First-principles data

compound	symmetry	system	functional	result
MgTiIrRh	No. 216	neutral antisite iridium on the magnesium sublattice, simulation box of 32 atoms	r2SCAN	density of states within about 0.4 eV of the Fermi energy 0.395 states/eV per atom
Pb3SnSSe3	Pmm2	Cl substituting for Se (site 2 of 3), 1 in 12	r2SCAN	average distance from the impurity site to the 6 nearest atoms 3.163 Å
Pd3Al	No. 127	-	PET-OMat-S (machine-learned potential)	Voigt–Reuss–Hill shear modulus 53.74 GPa; Hill-averaged Young's modulus 144.7 GPa; elastic stiffness c11 252.2 GPa; elastic stiffness c12 85.57 GPa; elastic stiffness c13 129.8 GPa; elastic stiffness c33 223.1 GPa
RhPd2In6	No. 164	(0001)-oriented surface, 10.8 Å thick	PET-OMat-S (machine-learned potential)	surface formation energy 0.55 J/m^2